Q: What does optB88-vdW//rev-vdW-DF2 give for the reaction IrCl(CO)3* → Ir(CO)3* + Cl* on Si-terminated IrSi(011) (axes b < a < c) precovered with 7.6 Cl per nm² (1.57 nm² cell) (remark: the same calculation in rev-vdW-DF2 missed its lab check on clean surfaces' barriers; a bond is so stretched that an adsorbate may be little more than its pieces; the layer rearranges into a higher form than its reference, and a lower one may exist; an adsorbed state may be short-lived; it may split as it lands; the barrier may be far too high, as the path may not begin at the reactant's lowest pose)?
A: The activation barrier from the adsorbed reactant is 0.91 eV.

Q: What does r2SCAN give for vacancy-mediated Hf diffusion in W [Pm-3n] (on W's site, paired with a vacancy of W) (remark: not checked against measurements)?
A: The migration barrier (along [100]) is 3.75 eV, the upper bound on the migration barrier (in all three dimensions) is 4.01 eV, the top of the highest hop in which the guest moves (above the lowest guest-vacancy pair) is 0.45 eV and the solute-vacancy binding energy (positive if they attract) is 0.57 eV.

Task: estimate the rev-vdW-DF2 result for SiH2CH3 adsorbed on Si-terminated tetragonal WSi2(112) precovered with 4.0 N(CH3)2 per nm² (1.24 nm² cell).
Answer: shortest bond from adsorbate Si to surface Si 2.39 Å, C-H bond length within the adsorbate 1.10 Å, C-Si bond length within the adsorbate 1.89 Å and Si-H bond length within the adsorbate 1.50 Å

Task: estimate the r2SCAN+rVV10 result for the reaction Si-C + HCl → Si-Cl + H-C of one molecule with one Si-C bond in amorphous Si42C10O64 cell representing H-free SiOC with 9 at.% C (lowest found in a search over such bonds) (remark: barely checked against measurements; the glass is a bond-switching model; probably about 0.2 eV too low, to judge by coupled cluster on molecules).
Answer: transition-state energy (relative to the free gas and the empty glass) 1.11 eV

Q: What does r2SCAN with HSE06 band edges give for the Al_i defect in zircon (ZrSiO4) (remark: a lower state may be missing; a further charge may be stable)?
A: The highest stable charge is 3 e and the lowest stable charge is 0.00 e.

Task: estimate the HSE06 on r2SCAN geometries result for an O atom (bonded to 4 In; 3.96 Å from the defect) at interstitial H (charge -1; as H on metal; nearest metals Zn at 1.7 Å, In at 2.1 Å, In at 3.0 Å, Zn at 3.3 Å and In at 3.9 Å) in amorphous In-Zn mixed oxide with a molar In-to-Zn ratio of 2:1 (remark: such values missed their lab check; a learned potential made the glass; usually not the lowest form at this charge).
Answer: quadrupole coupling C_Q of ¹⁷O 2.34 MHz

Task: estimate the r2SCAN molecular dynamics result for one impact of a neutral 25 eV Ar atom on a-SiO2 surface with 4.1 Si-CH3 moieties per nm² (incident along the normal, aimed at a point 0.1 Å from the middle of the widest gap between the top atoms, on a line that passes 1.83 Å from O 1.7 Å below the top and 1.53 Å from O 2.5 Å below the top, slab at 0 K, depths below the host's highest atom, negative above it) (remark: one trajectory, not a mean; a learned potential made the glass).
Answer: depth of the projectile (at 38.8 fs) 2.04 Å, depth of the projectile (at 44.8 fs) 2.41 Å, depth of the projectile (at 127.3 fs) 2.76 Å, depth of the projectile (at 286.3 fs) 2.56 Å, depth of the projectile (at 467.8 fs) 1.52 Å and depth of the projectile (at 637.3 fs) -2.50 Å

Q: What does HSE06 give for the Ag_i defect in Zn7MgSe8 [F-43m] (an ordered alloy) (remark: a lower state may be missing; this method missed its lab check)?
A: The highest stable charge is 1 e and the lowest stable charge is 0.00 e.

Task: estimate the RPBE on r2SCAN geometries result for vacancy-mediated Ge diffusion in Ta2C [P-3m1] (on Ta's site, paired with a vacancy of Ta) (remark: not checked against measurements; activation energies built on it missed their lab check).
Answer: migration barrier (within the (001) plane) 4.31 eV, upper bound on the migration barrier (in all three dimensions) 5.66 eV and top of the highest hop in which the guest moves (above the lowest guest-vacancy pair) 4.31 eV

Task: estimate the ωB97M-V/SMD//B3LYP-D4 result for the third transition state in the aqueous cleavage of the Si-H bond of Si-H at a corner of a ten-atom cage cut from silicon and capped with H, as on a (111) face (a cluster model of silicon) by NH2O⁻ (3 further explicit waters, etchant at 1 mol/L, associative path; at this point: H transfer).
Answer: intrinsic atomic orbital charge on the central Si 0.49 e and intrinsic atomic orbital charge on the leaving H -0.42 e

Task: estimate the LC-ωPBE-D3(BJ)/SMD//B3LYP-D4 result for Ga-As bond breaking by OH⁻(aq) in GaAs modeled as a Ga(OH)2(H2O)-AsH2 cluster (no further explicit waters, etchant at 1 mol/L, hydrolysis) (remark: this method missed its lab check; includes the metal's uptake of water; the metal may hold too few waters; with so few waters the separated reactants lie too high, so the etchant seems too reactive).
Answer: Gibbs energy of the first transition state relative to the separated reactants (Ga-O forms and Ga-As breaks, 25 °C) 6.9 kJ/mol

Q: What does r2SCAN+rVV10 give for the band of the Hf-O stretch of O bonded to Hf and three Zr (mixed with the Zr-O stretch of O bonded to Hf and three Zr; Zr-O stretch of O bonded to Hf and Zr; one mode per cell) at the reacting site before the step O-H* + O-HfCl3* → (O)2HfCl2* + HCl (earlier: HfCl4 binds at O-H and loses Cl as HCl) on hydroxylated monoclinic ZrO2(-111) slab carrying 4.5 bridging OH groups per square nanometer (1.3 nm² cell) (remark: such values missed their lab check in r2SCAN+rVV10; less sure, as it couples to atoms that were held)?
A: The harmonic wavenumber is 530 cm-1 and the harmonic wavenumber with D in place of H is 533 cm-1.

Task: estimate the HSE06 result for Te on As's site next to a vacancy of In in CuAu-I ordered InGaAs2 [P-4m2] (an ordered alloy, in its lowest form at each charge) (remark: not checked against measurements).
Answer: change in formation energy at a hydrostatic volume change of -1.5% (charge -2, Fermi level at the valence band top) -102 meV, change in formation energy at a hydrostatic volume change of +1.5% (charge -2, Fermi level at the valence band top) 86 meV, change in formation energy at -2% biaxial strain in the (001) plane (charge -2, Fermi level at the valence band top) -349 meV, change in formation energy at +2% biaxial strain in the (001) plane (charge -2, Fermi level at the valence band top) 200 meV, change in formation energy at -1% strain under uniaxial stress along [100] of the tetragonal cell in the most favourable orientation (charge -2, Fermi level at the valence band top) -162 meV and change in formation energy at +1% strain under uniaxial stress along [100] of the tetragonal cell in the most favourable orientation (charge -2, Fermi level at the valence band top) -6 meV

Q: What does r2SCAN give for BAs [F-43m] (in biaxial tension in (110), equal strains in the plane, free along its normal)?
A: The mean in-plane true stress (at 0.8% biaxial strain) is 2.84 GPa, the mean in-plane true stress (at 2% biaxial strain) is 6.77 GPa, the mean in-plane true stress (at 4% biaxial strain) is 12.5 GPa, the mean in-plane true stress (at 6% biaxial strain) is 17.2 GPa, the mean in-plane true stress (at 8% biaxial strain) is 20.8 GPa and the mean in-plane true stress (at 10% biaxial strain) is 23.6 GPa.

Q: What does HSE06 give for the Cd_Y defect in trigonal YOF (remark: the carriers may be the host's own; a charge may not be stable; the host's gap may be too narrow; not checked against measurements)?
A: The transition level above valence band (-1/-3) is 6.17 eV and the transition level below conduction band (-1/-3) is 0.47 eV.

Q: What does DLPNO-CCSD(T)/CBS//B3LYP-D4 plus ωB97M-V/SMD solvation give for the aqueous cleavage of the Si-Br bond of Si(SiH3)3-Br (a cluster model of silicon after a halogen's etch) by acid hydrolysis with H3O⁺ (1 further explicit water, etchant at 1 mol/L, associative path) (remark: this method missed its lab check; with so few waters the separated reactants lie too high, so the etchant seems too reactive)?
A: The Gibbs energy of the reactant complex relative to the separated reactants (25 °C) is 41.7 kJ/mol, the Gibbs energy of the intermediate relative to the separated reactants (adduct, 25 °C) is 85.7 kJ/mol and the Gibbs energy of the product complex relative to the separated reactants (25 °C) is 85.9 kJ/mol.

Q: What does r2SCAN+rVV10 with HSE06 band edges give for Rh on In's site in zinc-blende InP [F-43m] (remark: unreliable, as a larger cell changes the relaxation energy greatly)?
A: The relaxation energy (electron capture at charge +1) is 0.23 eV.

Q: What does r2SCAN ΔSCF on r2SCAN+rVV10 geometries give for a C atom (in a molecule with no bond to the surface; bonded to 3 H and Si; one of 3 alike) of intact adsorbed SiMe3(NMe2) on non-crystalline Si3N4 functionalized with NH2 at 4.3 groups/nm² and NH at 4.3 groups/nm² (coverage 0.86 per nm²) (remark: its lab check passed, but had no case like this; one small patch, and a learned potential made the glass; the surface is metastable, as it has a lower form)?
A: The core-level C 1s binding energy (from the vacuum level of the adsorbate-free surface, calibrated to one measured line) is 288.91 eV.

Q: What does PBEsol at r2SCAN's lattice give for a nearest-neighbor Sn_C–N_C pair in diamond (C) (charge -1, Cs symmetry, local vibrational mode: the only one, an asymmetric C-N-C stretch)?
A: The harmonic wavenumber is 1570 cm-1.

Task: estimate the rev-vdW-DF2 result for Ni(CH3)Cl* + H* → NiCl* + CH4* on Al-terminated NiAl(100) (remark: this method missed its lab check).
Answer: activation barrier from the separately adsorbed reactants 1.10 eV

Task: estimate the PBEsol ΔSCF on r2SCAN+rVV10 geometries result for a surface Hf atom (bonded to 6 O, and to Cl of the adsorbate; 4.0 Å below the adsorbate-free surface's top heavy atom) beside intact adsorbed Cl2 on non-crystalline HfO2 carrying 6.7 fluorine atoms per nm² of surface (coverage 0.84 per nm²) (remark: its lab check passed, but had no case like this; one small patch, and a learned potential made the glass; the surface is metastable, as it has a lower form; its calibration, in a metal, may not carry over; less sure for a transition metal in a compound).
Answer: core-level Hf 4f7/2 binding energy (from the vacuum level of the adsorbate-free surface, calibrated to one measured line) 21.55 eV

Q: What does ωB97M-V//ωB97X-D3(BJ) give for the gas-phase dissociation LaH(OEt)2⁺ (rearranged) → La(OEt)2 + H⁺ (remark: not checked against measurements)?
A: The dissociation energy at 0 K is 9.49 eV.

Q: What does PBEsol ΔSCF on HSE06 geometries give for a Si atom (bonded to 3 O at 1.61 to 1.72 Å; 1.4 Å from the defect's centre; 6.5 Å into the amorphous SiO2 from the other interface) at an O vacancy (charge 0; 5.9 Å into the amorphous SiO2 from the interface) in a stack of amorphous Al2O3 on amorphous SiO2 (remark: atoms' shifts narrowly missed their lab check; one small model of the interface; the frozen core made Si's shifts 12% too large in test molecules)?
A: The core-level Si 2p binding-energy shift (relative to the same atom without the defect) is -0.85 eV, the initial-state part of the Si 2p shift (relative to the same atom without the defect) is -0.12 eV and the final-state (screening) part of the Si 2p shift (relative to the same atom without the defect) is -0.73 eV.

Task: estimate the r2SCAN result for the In_Si defect in RuSi [Pm-3m] (remark: not checked against measurements).
Answer: solution energy (against bulk In and bulk Si) 1.86 eV

Task: estimate the PBEsol on HSE06 geometries result for a nearest-neighbor N_B–Mg_B pair in h-BN (at the measured lattice, charge 0, spin 1/2, about C1 symmetry, nucleus: B with 3 N at 1.44 to 1.47 Å, 2.46 Å from the atom with the most spin).
Answer: isotropic ¹¹B hyperfine coupling a -0.17 MHz, axial ¹¹B hyperfine coupling b (A∥ = a + 2b) 2.60 MHz, quadrupole coupling eQVzz/h of ¹¹B 3.03 MHz and net spin on the atom (in its Voronoi cell) 0.051 electrons

Q: What does r2SCAN give for a nearest-neighbor H_i–V_Ti pair in rutile TiO2 (charge -3, Cs symmetry, atom: the defect's H, with 1 O as neighbours) (remark: the perfect host has unstable modes in r2SCAN)?
A: The single-atom (Einstein) wavenumber (stiffest axis, with all other atoms held) is 3501 cm-1, the single-atom (Einstein) wavenumber (middle axis, with all other atoms held) is 949 cm-1 and the single-atom (Einstein) wavenumber (softest axis, with all other atoms held) is 368 cm-1.

Q: What does DD-PBE0 give for interstitial H in amorphous In2O3 (in cells of 150 atoms) (Fermi level at the conduction band minimum, against ½H2) (remark: a learned potential made the glass; the activation energy is too high, to judge by measurements on In-Ga-Zn oxides)?
A: The standard deviation over samples of the lowest formation energy plus long-range migration barrier (charge +1) is 0.07 eV.

Task: estimate the r2SCAN+rVV10 result for one Kr atom in amorphous MgAl2O4 network (at one cell's bottleneck, in a ring of 5 Al and 5 O atoms, centred 1.59 Å from the nearest atom of the undisturbed glass, closest contact Kr to O 2.54 Å, at the transition state) (remark: a learned potential made the glass; bonds of the glass change; a lower path may be missing; the top is approximate, as no saddle converged).
Answer: Bader charge of Kr -0.05 e, largest displacement of an atom of the glass 1.75 Å, strain energy of the glass 2.58 eV and strain energy that stays once the gas is removed 1.53 eV

Task: estimate the ωB97M-V//ωB97X-D3(BJ) result for the gas-phase proton-transfer reaction Zr(CH3O)2Cl2 + CH3OH → Zr(CH3O)3Cl + HCl (remark: this method missed its lab check on activation energies; the saddle lies below the separated products).
Answer: activation enthalpy at 298 K (from separated reactants, singlet path) 8.3 kJ/mol

Q: What does one-shot HSE06 on r2SCAN+rVV10 orbitals and geometries give for a freestanding rutile-type TiO2 (P42/mnm) nanosheet with (110) faces and a thickness of 6 cation layers (2×1 cell, bare, doped with 1 Ca for Ti and 1 O vacancy per 38 Å² cell, dopants in the second cation layer) (remark: not checked against measurements; includes a move of the O vacancy to the surface; the k-mesh can miss a band edge)?
A: The ionisation energy (face near the dopants) is 8.02 eV and the ionisation energy (far face) is 8.32 eV.

Q: What does r2SCAN+rVV10 give for the band of the antisymmetric Ru-N stretch of NH bonded to three Ru (2 modes per cell) at the reacting site after the step NH2* → NH* + H* (earlier: NH2 is adsorbed alone) on uncovered (0001) face of ruthenium (1.0 nm² cell) (remark: the product may have lower forms)?
A: The mean length of the stretching bonds is 2.008 Å and the Cartesian force constant between the bond's two atoms (along the bond) is 10.1 eV/Å².

Task: estimate the PBEsol ΔSCF on r2SCAN+rVV10 geometries result for an O atom (bonded to C; one of 2 alike) of intact adsorbed Mo(CO)6 on bare AlN (10-10) substrate (coverage 1.08 per nm²) (remark: not checked against measurements; a bond of the surface opens).
Answer: core-level O 1s binding-energy shift (relative to O bonded to C in gaseous hexacarbonylmolybdenum) -2.60 eV